rock-salt NaF (Fm-3m) by SCAN -> elastic constant C44 28.7 GPa, elastic constant C66 28.7 GPa; vs experiment: C44 28.1 GPa (rocksalt)